Computed values

Formula & Space group & System & Theory & Result \\
\hline
NbW2S5Se & Cm & sheet, 2 layers & MS2 & density of electronic states g(E) within roughly 0.2 eV on either side of the Fermi level 0.393 states/eV per atom \\
cubic double perovskite AgBa2IO6 & - & I-site Te (Te_I), 1 in 4 & PBEsol & cell parameter a 8.390 Å; ⟨d_NN⟩ (dopant site, 6-fold coordination) 1.954 Å; ΔV_atom/V_atom -0.946 % \\
orthorhombic S4SnTi (110) surface & No. 74 & 7.5 Å film & RPBE & electron affinity 5.32 eV \\
sulvanite-type copper niobium sulfide & - & S-site P (P_S), 12.5% P & LDA & computed max. energy gap near E_F 1.427 eV; computed electronic gap between occupied and empty levels 0.000 eV \\